Relaxed structures from a DFT study of In at the coincidence interface of Mo(110) with TiN(001)

They can include metastable forms and reference structures, such as a clean host or a free molecule. Learned potentials proposed many of the starting structures, and made any amorphous part.

A periodic cell (InMo69N40Ti40), relaxed in r2SCAN with the first 32 atoms held:
150
Lattice="8.1857 0 0 1.819 10.29 0 0 0 22.2019" pbc="T T T"
N 4.09 0.006 18.455
N 6.087 2.063 18.514
N 3.911 8.24 18.514
N 8.182 0.006 18.633
Ti 6.169 0.065 18.627
Ti 4.034 2.012 18.583
Ti 6.021 4.099 18.626
Ti 3.978 6.204 18.626
Ti 5.964 8.291 18.583
Ti 3.829 10.238 18.627
N 2.019 2.012 18.674
Ti 8.172 2.114 18.725
N 4.009 4.093 18.707
N 8.087 4.115 18.713
Ti 1.993 4.153 18.685
N 1.911 6.188 18.713
N 5.989 6.21 18.707
Ti 8.005 6.15 18.685
Ti 1.826 8.189 18.725
N 7.979 8.291 18.674
Mo 4.085 3.926 20.912
Mo 5.914 6.377 20.912
Mo 2.296 1.406 21.02
Mo 7.702 8.897 21.02
Mo 7.676 1.219 21.227
Mo 5.025 1.287 21.184
Mo 6.89 3.856 21.203
Mo 3.109 6.447 21.203
Mo 4.973 9.016 21.184
Mo 2.322 9.084 21.227
Mo 1.296 3.853 21.275
Mo 8.702 6.45 21.275
Mo 3.181 2.594 1.114
Mo 5.885 2.569 1.101
Mo 5.007 5.138 1.098
Mo 4.12 7.709 1.098
Mo 6.823 7.685 1.112
Mo 5.912 10.286 1.068
Mo 1.375 0.033 1.16
Mo 0.458 2.54 1.173
Mo 2.307 5.131 1.15
Mo 7.702 5.147 1.152
Mo 9.544 7.737 1.172
Mo 8.631 10.242 1.161
Mo 2.294 1.267 3.348
Mo 5.003 1.27 3.354
Mo 7.725 1.269 3.364
Mo 1.376 3.832 3.374
Mo 4.104 3.842 3.356
Mo 6.816 3.841 3.359
Mo 3.197 6.414 3.353
Mo 5.91 6.413 3.36
Mo 8.646 6.411 3.362
Mo 2.284 8.991 3.376
Mo 5.016 8.982 3.35
Mo 7.72 8.989 3.352
Mo 0.477 2.547 5.559
Mo 3.214 2.533 5.609
Mo 5.934 2.56 5.561
Mo 2.289 5.119 5.576
Mo 5.01 5.123 5.597
Mo 7.737 5.115 5.577
Mo 1.366 7.682 5.565
Mo 4.109 7.679 5.572
Mo 6.827 7.673 5.591
Mo 3.194 10.249 5.559
Mo 5.9 10.245 5.559
Mo 8.625 10.268 5.598
Mo 7.821 1.196 7.791
Mo 2.235 1.262 7.785
Mo 1.373 3.788 7.81
Mo 6.905 3.826 7.793
Mo 4.1 3.92 7.846
Mo 3.127 6.393 7.768
Mo 5.931 6.372 7.839
Mo 8.675 6.408 7.793
Mo 7.741 8.896 7.778
Mo 2.287 8.974 7.783
Mo 4.968 8.918 7.852
In 5.043 1.263 7.998
Mo 3.438 2.374 10.015
Mo 8.292 2.464 9.981
Mo 1.606 7.936 10.033
Mo 3.639 10.118 9.951
Mo 8.454 10.171 9.985
Mo 5.793 4.153 10.106
Mo 2.107 4.584 10.11
Mo 7.777 5.867 10.119
Mo 4.252 6.319 10.093
Mo 6.226 8.267 10.054
Ti 4.076 0.04 12.02
Ti 0.006 0.024 12.134
N 6.144 0.035 12.122
N 4.001 2.088 12.13
Ti 6.069 2.084 12.094
Ti 3.904 8.27 12.137
N 2.029 0.028 12.164
Ti 1.956 2.101 12.166
N 8.12 2.096 12.179
Ti 8.079 4.137 12.2
Ti 3.968 4.172 12.22
Ti 5.987 6.202 12.236
N 1.855 8.237 12.216
Ti 7.992 8.233 12.164
N 5.963 8.278 12.217
N 6.015 4.127 12.262
N 1.926 4.179 12.282
Ti 1.888 6.215 12.272
N 3.948 6.231 12.262
N 8.021 6.185 12.288
N 4.082 0.028 14.226
Ti 2.036 0.018 14.274
Ti 6.128 0.032 14.256
N 8.17 0.025 14.292
N 1.99 2.079 14.322
Ti 4.03 2.071 14.275
N 6.08 2.077 14.265
Ti 8.126 2.081 14.292
Ti 6.027 4.12 14.342
Ti 1.85 8.257 14.324
N 3.901 8.26 14.296
Ti 5.951 8.278 14.304
N 7.994 8.259 14.327
Ti 1.944 4.144 14.372
N 3.986 4.138 14.36
N 8.077 4.138 14.361
N 1.897 6.197 14.377
Ti 3.953 6.209 14.358
N 5.99 6.198 14.367
Ti 8.025 6.192 14.377
N 2.036 0.015 16.445
Ti 4.085 0.018 16.441
N 6.134 0.016 16.439
N 4.039 2.068 16.444
Ti 8.178 0.018 16.483
Ti 1.985 2.061 16.502
Ti 6.095 2.06 16.457
N 8.135 2.068 16.482
N 1.945 4.127 16.536
Ti 3.99 4.119 16.533
N 6.043 4.129 16.496
Ti 8.092 4.116 16.519
Ti 1.895 6.199 16.508
N 3.946 6.187 16.504
Ti 6.001 6.195 16.535
N 8.044 6.193 16.537
N 1.853 8.254 16.495
Ti 3.895 8.26 16.462
N 5.951 8.252 16.452
Ti 8.005 8.261 16.513

A periodic cell (InMo69N40Ti40), relaxed in r2SCAN with the first 32 atoms held:
150
Lattice="8.1857 0 0 1.819 10.29 0 0 0 22.2019" pbc="T T T"
N 4.09 0.006 18.455
N 6.087 2.063 18.514
N 3.911 8.24 18.514
N 8.182 0.006 18.633
Ti 6.169 0.065 18.627
Ti 4.034 2.012 18.583
Ti 6.021 4.099 18.626
Ti 3.978 6.204 18.626
Ti 5.964 8.291 18.583
Ti 3.829 10.238 18.627
N 2.019 2.012 18.674
Ti 8.172 2.114 18.725
N 4.009 4.093 18.707
N 8.087 4.115 18.713
Ti 1.993 4.153 18.685
N 1.911 6.188 18.713
N 5.989 6.21 18.707
Ti 8.005 6.15 18.685
Ti 1.826 8.189 18.725
N 7.979 8.291 18.674
Mo 4.085 3.926 20.912
Mo 5.914 6.377 20.912
Mo 2.296 1.406 21.02
Mo 7.702 8.897 21.02
Mo 7.676 1.219 21.227
Mo 5.025 1.287 21.184
Mo 6.89 3.856 21.203
Mo 3.109 6.447 21.203
Mo 4.973 9.016 21.184
Mo 2.322 9.084 21.227
Mo 1.296 3.853 21.275
Mo 8.702 6.45 21.275
Mo 4.093 0.013 1.061
Mo 3.179 2.615 1.109
Mo 5.879 2.588 1.095
Mo 2.306 5.155 1.148
Mo 5.003 5.158 1.089
Mo 7.697 5.165 1.148
Mo 4.119 7.73 1.093
Mo 6.822 7.704 1.107
Mo 1.372 0.055 1.155
Mo 0.459 2.563 1.171
Mo 9.541 7.757 1.169
Mo 8.631 10.264 1.154
Mo 2.293 1.305 3.342
Mo 5.001 1.314 3.346
Mo 4.099 3.877 3.348
Mo 3.196 6.446 3.347
Mo 5.903 6.456 3.348
Mo 5.008 9.025 3.347
Mo 7.714 9.03 3.348
Mo 7.718 1.314 3.353
Mo 1.363 3.878 3.36
Mo 6.811 3.882 3.353
Mo 8.643 6.454 3.351
Mo 2.287 9.026 3.357
Mo 1.359 0.048 5.558
Mo 4.087 0.029 5.565
Mo 6.818 0.029 5.57
Mo 0.465 2.594 5.559
Mo 3.194 2.609 5.591
Mo 5.907 2.598 5.569
Mo 2.281 5.181 5.565
Mo 5.007 5.175 5.593
Mo 7.726 5.17 5.561
Mo 6.831 7.724 5.57
Mo 9.552 7.74 5.553
Mo 4.106 7.758 5.565
Mo 7.773 9.045 7.713
Mo 4.942 9.062 7.706
Mo 2.304 1.327 7.789
Mo 7.753 1.306 7.794
Mo 1.343 3.865 7.776
Mo 4.083 3.908 7.832
Mo 6.894 3.905 7.763
Mo 3.121 6.444 7.768
Mo 5.893 6.393 7.798
Mo 8.665 6.495 7.788
Mo 2.283 9.062 7.786
Mo 5.047 1.381 7.855
Mo 6.437 0.185 9.921
In 6.26 8.211 9.937
Mo 8.376 2.407 10.005
Mo 1.723 7.867 9.991
Mo 3.524 10.249 9.976
Mo 3.757 2.014 10.059
Mo 5.736 4.023 10.085
Mo 2.225 4.44 10.103
Mo 7.899 5.692 10.066
Mo 4.158 6.155 10.131
Ti 6.088 2.04 12.124
Ti 1.994 2.069 12.146
Ti 5.912 10.275 12.087
N 7.963 10.282 12.143
Ti 9.987 10.277 12.111
N 4.029 2.031 12.216
N 8.144 2.065 12.199
Ti 3.999 4.106 12.23
Ti 8.09 4.103 12.207
N 8.04 6.148 12.233
Ti 1.89 6.179 12.211
Ti 6.013 6.169 12.236
N 1.85 8.214 12.187
Ti 3.918 8.224 12.171
Ti 7.992 8.214 12.182
N 3.84 10.273 12.151
N 1.961 4.126 12.279
N 6.035 4.085 12.257
N 3.958 6.18 12.27
N 5.954 8.229 12.309
N 4.089 -0.001 14.255
Ti 6.138 0.001 14.274
Ti 4.038 2.039 14.308
N 6.09 2.048 14.286
N 1.994 2.051 14.322
Ti 8.142 2.054 14.312
Ti 6.039 4.097 14.349
Ti 3.958 6.181 14.344
Ti 8.038 6.168 14.347
Ti 1.856 8.229 14.305
N 3.899 8.232 14.302
N 8.006 8.229 14.329
Ti 3.857 10.282 14.263
N 10.001 10.285 14.287
Ti 1.957 4.115 14.366
N 3.997 4.111 14.367
N 8.089 4.112 14.357
N 1.905 6.17 14.359
N 5.998 6.166 14.368
Ti 5.958 8.237 14.36
N 2.037 0.004 16.447
Ti 4.087 0.004 16.446
N 6.14 0.002 16.447
Ti 8.182 0.002 16.49
Ti 6.101 2.047 16.46
Ti 1.986 2.052 16.512
N 4.042 2.057 16.454
N 8.14 2.053 16.489
N 1.948 4.114 16.533
Ti 3.992 4.11 16.537
N 6.048 4.116 16.501
Ti 8.098 4.104 16.513
Ti 1.897 6.185 16.516
N 3.949 6.175 16.501
Ti 6.005 6.179 16.537
N 8.048 6.178 16.529
N 1.857 8.239 16.489
Ti 3.895 8.244 16.463
N 5.955 8.237 16.48
Ti 8.012 8.245 16.512

A periodic cell (InMo69N40Ti40), relaxed in r2SCAN with the first 32 atoms held:
150
Lattice="8.1857 0 0 1.819 10.29 0 0 0 22.2019" pbc="T T T"
N 4.09 0.006 18.455
N 6.087 2.063 18.514
N 3.911 8.24 18.514
N 8.182 0.006 18.633
Ti 6.169 0.065 18.627
Ti 4.034 2.012 18.583
Ti 6.021 4.099 18.626
Ti 3.978 6.204 18.626
Ti 5.964 8.291 18.583
Ti 3.829 10.238 18.627
N 2.019 2.012 18.674
Ti 8.172 2.114 18.725
N 4.009 4.093 18.707
N 8.087 4.115 18.713
Ti 1.993 4.153 18.685
N 1.911 6.188 18.713
N 5.989 6.21 18.707
Ti 8.005 6.15 18.685
Ti 1.826 8.189 18.725
N 7.979 8.291 18.674
Mo 4.085 3.926 20.912
Mo 5.914 6.377 20.912
Mo 2.296 1.406 21.02
Mo 7.702 8.897 21.02
Mo 7.676 1.219 21.227
Mo 5.025 1.287 21.184
Mo 6.89 3.856 21.203
Mo 3.109 6.447 21.203
Mo 4.973 9.016 21.184
Mo 2.322 9.084 21.227
Mo 1.296 3.853 21.275
Mo 8.702 6.45 21.275
Mo 4.092 0.001 1.063
Mo 3.181 2.599 1.107
Mo 5.885 2.575 1.095
Mo 2.305 5.138 1.148
Mo 5.004 5.146 1.093
Mo 7.699 5.152 1.148
Mo 4.121 7.718 1.093
Mo 6.824 7.691 1.106
Mo 1.373 0.041 1.155
Mo 0.462 2.546 1.167
Mo 9.544 7.743 1.168
Mo 8.631 10.249 1.153
Mo 2.293 1.28 3.344
Mo 4.999 1.288 3.346
Mo 4.106 3.853 3.348
Mo 3.198 6.425 3.349
Mo 5.906 6.424 3.342
Mo 5.016 8.994 3.343
Mo 7.718 9.005 3.344
Mo 7.723 1.284 3.364
Mo 1.37 3.856 3.353
Mo 6.821 3.854 3.351
Mo 8.643 6.429 3.355
Mo 2.292 8.997 3.357
Mo 4.099 0.002 5.558
Mo 0.471 2.557 5.558
Mo 3.192 2.576 5.584
Mo 5.905 2.562 5.572
Mo 2.282 5.136 5.562
Mo 5.012 5.138 5.586
Mo 7.73 5.13 5.569
Mo 1.37 7.706 5.551
Mo 4.106 7.71 5.564
Mo 6.824 7.697 5.574
Mo 3.209 10.274 5.566
Mo 8.645 10.269 5.558
Mo 7.792 1.27 7.716
Mo 7.715 8.937 7.694
Mo 2.307 1.274 7.782
Mo 4.995 1.36 7.788
Mo 1.366 3.831 7.794
Mo 4.104 3.883 7.816
Mo 6.9 3.859 7.787
Mo 3.132 6.416 7.758
Mo 5.917 6.373 7.822
Mo 8.674 6.447 7.793
Mo 4.986 8.935 7.833
Mo 2.296 9.009 7.78
In 6.412 0.152 9.915
Mo 3.687 2.087 10.04
Mo 8.382 2.479 9.957
Mo 1.662 7.839 9.994
Mo 3.673 10.139 9.963
Mo 5.725 4.065 10.089
Mo 2.191 4.53 10.075
Mo 7.763 5.842 10.097
Mo 4.278 6.311 10.067
Mo 6.212 8.236 10.059
Ti 4.084 0.009 12.108
Ti 1.977 2.085 12.124
Ti 3.893 8.255 12.136
N 2.017 0.01 12.176
Ti 8.167 0.018 12.168
N 4.014 2.059 12.189
Ti 6.086 2.063 12.16
N 8.136 2.084 12.163
Ti 3.981 4.145 12.21
Ti 8.089 4.121 12.191
Ti 1.887 6.198 12.191
Ti 5.997 6.18 12.21
N 1.843 8.233 12.182
Ti 7.997 8.238 12.164
N 5.958 8.252 12.22
N 6.13 0.015 12.301
N 6.026 4.105 12.255
N 1.949 4.152 12.265
N 3.954 6.212 12.258
N 8.028 6.171 12.275
Ti 2.033 0.008 14.289
N 4.078 0.013 14.266
N 8.182 0.013 14.304
N 1.99 2.069 14.316
Ti 4.036 2.058 14.284
N 6.087 2.072 14.296
Ti 8.134 2.074 14.292
Ti 6.031 4.117 14.349
Ti 1.849 8.244 14.297
N 3.9 8.248 14.292
N 7.994 8.24 14.333
Ti 5.952 8.257 14.302
Ti 6.136 0.015 14.351
Ti 1.953 4.133 14.365
N 3.991 4.127 14.357
N 8.085 4.127 14.352
N 1.9 6.187 14.354
Ti 3.951 6.198 14.351
N 5.994 6.186 14.361
Ti 8.034 6.178 14.366
Ti 4.086 0.011 16.445
N 2.038 0.011 16.451
N 6.138 0.009 16.482
Ti 8.182 0.01 16.486
Ti 1.985 2.06 16.515
N 4.037 2.067 16.454
Ti 6.098 2.059 16.463
N 8.14 2.063 16.486
N 1.946 4.122 16.53
Ti 3.989 4.12 16.53
N 6.045 4.127 16.499
Ti 8.097 4.113 16.51
Ti 1.895 6.191 16.516
N 3.947 6.183 16.5
Ti 6.003 6.188 16.538
N 8.046 6.185 16.533
N 1.855 8.245 16.488
Ti 3.893 8.25 16.462
N 5.952 8.243 16.456
Ti 8.009 8.249 16.517

A periodic cell (InMo69N40Ti40), relaxed in r2SCAN with the first 32 atoms held:
150
Lattice="8.1857 0 0 1.819 10.29 0 0 0 22.2019" pbc="T T T"
N 4.09 0.006 18.455
N 6.087 2.063 18.514
N 3.911 8.24 18.514
N 8.182 0.006 18.633
Ti 6.169 0.065 18.627
Ti 4.034 2.012 18.583
Ti 6.021 4.099 18.626
Ti 3.978 6.204 18.626
Ti 5.964 8.291 18.583
Ti 3.829 10.238 18.627
N 2.019 2.012 18.674
Ti 8.172 2.114 18.725
N 4.009 4.093 18.707
N 8.087 4.115 18.713
Ti 1.993 4.153 18.685
N 1.911 6.188 18.713
N 5.989 6.21 18.707
Ti 8.005 6.15 18.685
Ti 1.826 8.189 18.725
N 7.979 8.291 18.674
Mo 4.085 3.926 20.912
Mo 5.914 6.377 20.912
Mo 2.296 1.406 21.02
Mo 7.702 8.897 21.02
Mo 7.676 1.219 21.227
Mo 5.025 1.287 21.184
Mo 6.89 3.856 21.203
Mo 3.109 6.447 21.203
Mo 4.973 9.016 21.184
Mo 2.322 9.084 21.227
Mo 1.296 3.853 21.275
Mo 8.702 6.45 21.275
Mo 4.089 0.009 1.06
Mo 3.174 2.606 1.111
Mo 5.879 2.585 1.096
Mo 2.3 5.147 1.147
Mo 4.996 5.152 1.089
Mo 7.692 5.16 1.146
Mo 4.115 7.726 1.097
Mo 6.817 7.7 1.107
Mo 1.368 0.049 1.152
Mo 0.454 2.556 1.166
Mo 9.537 7.752 1.167
Mo 8.625 10.258 1.155
Mo 2.284 1.298 3.341
Mo 4.986 1.299 3.348
Mo 4.093 3.869 3.348
Mo 6.8 3.863 3.348
Mo 3.184 6.437 3.344
Mo 5.899 6.442 3.344
Mo 4.995 9.016 3.348
Mo 7.702 9.022 3.343
Mo 7.711 1.296 3.361
Mo 1.351 3.866 3.359
Mo 8.631 6.444 3.356
Mo 2.276 9.013 3.359
Mo 9.527 7.737 5.534
Mo 1.358 0.025 5.562
Mo 4.082 0.011 5.566
Mo 6.791 0.014 5.571
Mo 3.175 2.583 5.591
Mo 5.898 2.581 5.568
Mo 8.639 2.581 5.566
Mo 2.276 5.154 5.558
Mo 4.992 5.156 5.581
Mo 7.712 5.154 5.56
Mo 4.095 7.72 5.551
Mo 6.796 7.727 5.58
Mo 3.115 6.403 7.734
Mo 8.613 6.427 7.718
Mo 2.281 9.079 7.67
Mo 2.288 1.317 7.801
Mo 7.719 1.275 7.798
Mo 5.017 1.355 7.848
Mo 1.331 3.837 7.795
Mo 4.088 3.896 7.811
Mo 6.873 3.854 7.763
Mo 5.885 6.42 7.81
Mo 4.946 8.971 7.825
Mo 7.683 9.008 7.785
In 1.613 7.817 9.912
Mo 6.365 0.167 9.96
Mo 3.723 2.011 10.05
Mo 8.39 2.411 10.005
Mo 7.745 5.706 10.029
Mo 6.216 8.276 10.023
Mo 3.613 10.191 9.962
Mo 5.725 4.008 10.063
Mo 2.271 4.416 10.11
Mo 4.265 6.235 10.088
Ti 1.999 2.075 12.142
Ti 6.099 2.052 12.128
Ti 5.918 10.284 12.065
Ti 0 0.002 12.154
N 2.033 0.003 12.175
N 6.154 0.008 12.168
N 4.034 2.043 12.212
N 8.153 2.077 12.194
Ti 4.003 4.131 12.221
Ti 8.108 4.118 12.188
Ti 1.898 6.199 12.247
N 3.973 6.204 12.247
Ti 6.019 6.171 12.202
N 8.043 6.156 12.236
Ti 3.914 8.246 12.175
N 5.983 8.245 12.207
Ti 8.021 8.211 12.173
N 1.968 4.142 12.268
N 6.042 4.093 12.254
N 1.867 8.239 12.317
N 0.001 0.009 14.306
N 4.095 0.003 14.251
Ti 6.144 0.009 14.28
Ti 4.044 2.046 14.3
N 1.999 2.062 14.322
N 6.096 2.058 14.286
Ti 8.143 2.065 14.309
Ti 3.963 6.193 14.337
N 3.915 8.24 14.305
Ti 5.964 8.249 14.308
N 8.001 8.235 14.329
Ti 3.862 10.289 14.289
Ti 1.963 4.123 14.361
N 4.001 4.12 14.361
Ti 6.044 4.106 14.352
N 8.096 4.12 14.35
N 1.911 6.173 14.37
N 6.005 6.179 14.354
Ti 8.043 6.171 14.357
Ti 1.859 8.237 14.37
Ti 4.09 0.009 16.444
N 2.043 0.007 16.455
N 6.141 0.006 16.45
Ti 8.185 0.007 16.486
Ti 1.989 2.055 16.515
N 4.045 2.06 16.453
Ti 6.102 2.055 16.462
N 8.142 2.06 16.489
N 1.952 4.116 16.531
Ti 3.995 4.113 16.534
N 6.051 4.121 16.5
Ti 8.1 4.11 16.512
Ti 1.902 6.185 16.514
N 3.954 6.176 16.5
Ti 6.007 6.183 16.534
N 8.049 6.181 16.531
N 1.858 8.242 16.525
Ti 3.899 8.248 16.461
N 5.957 8.24 16.457
Ti 8.01 8.246 16.513

A periodic cell (InMo69N40Ti40), relaxed in r2SCAN with the first 32 atoms held:
150
Lattice="8.1857 0 0 1.819 10.29 0 0 0 22.2019" pbc="T T T"
N 4.09 0.006 18.455
N 6.087 2.063 18.514
N 3.911 8.24 18.514
N 8.182 0.006 18.633
Ti 6.169 0.065 18.627
Ti 4.034 2.012 18.583
Ti 6.021 4.099 18.626
Ti 3.978 6.204 18.626
Ti 5.964 8.291 18.583
Ti 3.829 10.238 18.627
N 2.019 2.012 18.674
Ti 8.172 2.114 18.725
N 4.009 4.093 18.707
N 8.087 4.115 18.713
Ti 1.993 4.153 18.685
N 1.911 6.188 18.713
N 5.989 6.21 18.707
Ti 8.005 6.15 18.685
Ti 1.826 8.189 18.725
N 7.979 8.291 18.674
Mo 4.085 3.926 20.912
Mo 5.914 6.377 20.912
Mo 2.296 1.406 21.02
Mo 7.702 8.897 21.02
Mo 7.676 1.219 21.227
Mo 5.025 1.287 21.184
Mo 6.89 3.856 21.203
Mo 3.109 6.447 21.203
Mo 4.973 9.016 21.184
Mo 2.322 9.084 21.227
Mo 1.296 3.853 21.275
Mo 8.702 6.45 21.275
Mo 4.088 0.014 1.064
Mo 3.174 2.611 1.108
Mo 5.877 2.588 1.095
Mo 2.301 5.153 1.15
Mo 4.997 5.157 1.091
Mo 7.692 5.165 1.146
Mo 4.117 7.729 1.092
Mo 6.818 7.705 1.108
Mo 1.367 0.053 1.159
Mo 0.455 2.56 1.169
Mo 9.538 7.758 1.166
Mo 8.624 10.264 1.152
Mo 2.286 1.305 3.346
Mo 4.988 1.305 3.349
Mo 4.098 3.877 3.348
Mo 3.182 6.454 3.349
Mo 5.895 6.457 3.345
Mo 4.997 9.024 3.349
Mo 7.707 9.03 3.349
Mo 7.711 1.308 3.365
Mo 1.356 3.874 3.354
Mo 6.806 3.881 3.352
Mo 8.632 6.457 3.354
Mo 2.279 9.028 3.354
Mo 2.277 5.165 5.544
Mo 7.716 5.167 5.548
Mo 1.354 0.025 5.589
Mo 4.085 0.024 5.563
Mo 6.806 0.024 5.584
Mo 3.173 2.602 5.586
Mo 5.896 2.597 5.571
Mo 8.642 2.587 5.557
Mo 4.992 5.175 5.58
Mo 4.086 7.748 5.563
Mo 6.79 7.745 5.58
Mo 9.533 7.756 5.552
Mo 6.846 3.863 7.734
Mo 8.68 6.526 7.657
Mo 2.288 1.317 7.785
Mo 7.72 1.286 7.808
Mo 5.027 1.353 7.831
Mo 1.32 3.839 7.772
Mo 4.063 3.916 7.797
Mo 3.095 6.439 7.755
Mo 5.87 6.446 7.81
Mo 4.959 9.011 7.839
Mo 7.696 9.031 7.785
Mo 2.268 9.068 7.812
In 7.796 5.636 9.947
Mo 6.394 0.145 9.959
Mo 8.398 2.392 10.01
Mo 1.665 7.882 9.988
Mo 6.239 8.223 10.015
Mo 3.582 10.152 9.972
Mo 3.761 1.998 10.05
Mo 5.621 3.867 10.056
Mo 2.263 4.432 10.093
Mo 4.235 6.255 10.066
Ti 6.106 2.049 12.128
Ti 2.002 2.078 12.147
Ti 3.918 8.223 12.109
Ti 1.821 10.284 12.102
Ti 5.922 10.27 12.054
N 6.156 -0.001 12.169
N 4.034 2.028 12.222
N 8.157 2.074 12.194
Ti 4.003 4.126 12.215
N 6.036 4.087 12.248
Ti 6.037 6.135 12.218
Ti 1.904 6.181 12.213
N 1.861 8.22 12.19
N 5.979 8.227 12.197
Ti 8.014 8.207 12.168
N 3.855 10.278 12.17
N 1.969 4.133 12.271
Ti 8.096 4.127 12.262
N 3.982 6.187 12.257
N 8.057 6.166 12.389
N 5.914 10.283 14.245
Ti 6.145 0.003 14.279
Ti 4.042 2.035 14.305
N 1.999 2.054 14.322
N 6.097 2.052 14.288
Ti 8.149 2.05 14.309
Ti 1.864 8.232 14.309
N 3.915 8.232 14.281
Ti 5.963 8.239 14.294
N 8.008 8.235 14.331
N 1.821 10.287 14.283
Ti 3.863 10.279 14.27
Ti 1.964 4.121 14.363
N 4.003 4.112 14.358
Ti 6.04 4.1 14.351
N 8.095 4.105 14.372
N 1.916 6.175 14.368
Ti 3.963 6.187 14.35
N 6.002 6.172 14.366
Ti 8.047 6.173 14.419
N 2.042 0.003 16.444
Ti 4.091 0.003 16.444
N 6.142 0.003 16.446
Ti 0 0.002 16.488
Ti 1.991 2.048 16.512
Ti 6.102 2.048 16.462
N 4.045 2.056 16.454
N 8.143 2.053 16.489
N 1.953 4.113 16.533
Ti 3.995 4.111 16.536
N 6.049 4.118 16.502
Ti 8.101 4.103 16.512
Ti 1.903 6.188 16.519
N 3.953 6.176 16.502
Ti 6.004 6.184 16.541
N 1.861 8.24 16.491
Ti 3.9 8.247 16.459
N 5.957 8.238 16.453
Ti 8.013 8.246 16.51
N 8.051 6.179 16.563

A periodic cell (InMo69N40Ti40), relaxed in r2SCAN with the first 32 atoms held:
150
Lattice="8.1857 0 0 1.819 10.29 0 0 0 22.2019" pbc="T T T"
N 4.09 0.006 18.455
N 6.087 2.063 18.514
N 3.911 8.24 18.514
N 8.182 0.006 18.633
Ti 6.169 0.065 18.627
Ti 4.034 2.012 18.583
Ti 6.021 4.099 18.626
Ti 3.978 6.204 18.626
Ti 5.964 8.291 18.583
Ti 3.829 10.238 18.627
N 2.019 2.012 18.674
Ti 8.172 2.114 18.725
N 4.009 4.093 18.707
N 8.087 4.115 18.713
Ti 1.993 4.153 18.685
N 1.911 6.188 18.713
N 5.989 6.21 18.707
Ti 8.005 6.15 18.685
Ti 1.826 8.189 18.725
N 7.979 8.291 18.674
Mo 4.085 3.926 20.912
Mo 5.914 6.377 20.912
Mo 2.296 1.406 21.02
Mo 7.702 8.897 21.02
Mo 7.676 1.219 21.227
Mo 5.025 1.287 21.184
Mo 6.89 3.856 21.203
Mo 3.109 6.447 21.203
Mo 4.973 9.016 21.184
Mo 2.322 9.084 21.227
Mo 1.296 3.853 21.275
Mo 8.702 6.45 21.275
Mo 4.091 0.008 1.07
Mo 3.176 2.608 1.109
Mo 5.881 2.587 1.102
Mo 5.002 5.154 1.098
Mo 4.116 7.727 1.099
Mo 6.819 7.701 1.115
Mo 1.37 0.049 1.16
Mo 0.459 2.559 1.173
Mo 2.308 5.148 1.154
Mo 7.699 5.161 1.152
Mo 9.538 7.754 1.175
Mo 8.632 10.261 1.158
Mo 5.902 6.451 3.342
Mo 2.288 1.3 3.353
Mo 4.995 1.302 3.358
Mo 7.717 1.297 3.37
Mo 1.356 3.873 3.374
Mo 4.099 3.869 3.352
Mo 6.818 3.869 3.357
Mo 3.185 6.447 3.351
Mo 8.642 6.444 3.359
Mo 2.289 9.014 3.381
Mo 5.002 9.019 3.358
Mo 7.712 9.023 3.351
Mo 1.365 0.03 5.591
Mo 4.086 0.028 5.566
Mo 6.811 0.018 5.596
Mo 0.467 2.58 5.572
Mo 3.185 2.591 5.601
Mo 5.907 2.578 5.574
Mo 4.983 5.143 5.552
Mo 2.276 5.163 5.566
Mo 7.706 5.173 5.59
Mo 4.112 7.729 5.601
Mo 6.841 7.747 5.559
Mo 9.542 7.747 5.563
Mo 2.292 1.334 7.802
Mo 7.732 1.258 7.814
Mo 1.345 3.841 7.799
Mo 6.918 3.788 7.783
Mo 4.103 3.934 7.835
Mo 3.057 6.455 7.769
Mo 8.704 6.471 7.806
Mo 7.696 9.008 7.798
Mo 2.262 9.057 7.809
Mo 5.023 1.35 7.859
In 5.908 6.399 7.928
Mo 4.94 9.075 7.86
Mo 6.393 0.15 9.972
Mo 8.384 2.43 10.011
Mo 1.634 7.894 10.006
Mo 6.254 8.303 10.045
Mo 3.617 10.136 9.975
Mo 3.747 2.019 10.057
Mo 5.727 3.963 10.088
Mo 2.236 4.462 10.114
Mo 7.863 5.723 10.08
Mo 4.161 6.27 10.133
Ti 8.184 0.003 12.101
Ti 2 2.074 12.137
Ti 6.096 2.057 12.126
Ti 3.904 8.243 12.139
Ti 8 8.214 12.118
Ti 5.912 10.288 12.064
N 6.153 0.007 12.174
N 4.033 2.043 12.218
N 8.154 2.07 12.195
Ti 4.004 4.123 12.22
Ti 8.103 4.109 12.194
Ti 1.892 6.183 12.196
Ti 6.013 6.158 12.198
N 1.848 8.227 12.197
N 5.97 8.243 12.205
N 3.849 10.287 12.182
N 1.967 4.132 12.281
N 6.041 4.094 12.263
N 3.957 6.199 12.262
N 8.038 6.156 12.256
N 4.092 0 14.25
Ti 6.144 0.008 14.281
N 8.183 0.002 14.286
Ti 4.041 2.044 14.304
N 1.998 2.059 14.322
N 6.094 2.057 14.289
Ti 8.145 2.059 14.307
Ti 6.041 4.104 14.348
Ti 3.96 6.19 14.338
Ti 1.853 8.235 14.301
N 3.906 8.238 14.288
Ti 5.96 8.249 14.297
N 8.001 8.235 14.311
Ti 3.857 10.287 14.284
Ti 1.96 4.122 14.367
N 4 4.117 14.361
N 8.093 4.117 14.353
N 1.906 6.177 14.357
N 5.999 6.177 14.353
Ti 8.037 6.174 14.357
N 2.039 0.005 16.449
Ti 4.09 0.005 16.442
N 6.14 0.004 16.447
N 5.955 8.239 16.449
Ti 8.182 0.004 16.487
Ti 1.988 2.052 16.511
N 4.043 2.059 16.454
Ti 6.103 2.051 16.46
N 8.141 2.057 16.487
N 1.95 4.117 16.533
Ti 3.993 4.115 16.532
N 6.049 4.121 16.498
Ti 8.1 4.111 16.511
Ti 1.899 6.189 16.514
N 3.95 6.178 16.495
Ti 6.006 6.185 16.534
N 8.049 6.182 16.528
N 1.857 8.242 16.486
Ti 3.896 8.247 16.456
Ti 8.011 8.245 16.508
